r²SCAN gives Fe$_{4}$AlGe (P3m1) a reflectance at a wavelength of 58.4 nm from time-dependent density functional theory of 14.6 %, a reflectance at a wavelength of 30.4 nm from time-dependent density functional theory of 0.47 %, an absorption length at 58.4 nm (TDDFT) of 11.5 nm and an absorption length at 30.4 nm (TDDFT) of 25.0 nm.

r²SCAN gives ErCoRu (Imma) (remark: 4f moments left out) a net magnetization of 0.00 Bohr magnetons per atom.

r²SCAN gives Ti$_{3}$Mn (Immm) a density ρ of 5.44 g/cm³, an energy relative to competing phases of 2 meV/atom, a cohesive energy per atom of 4.38 eV per atom and a Fermi-level density of states of 0.66 per eV per atom.

r2SCAN+rVV10 gives Cs$_{2}$Se$_{5}$ (P2$_{1}$2$_{1}$2$_{1}$) a calculated E$_{g}$^dir of 1.11 eV.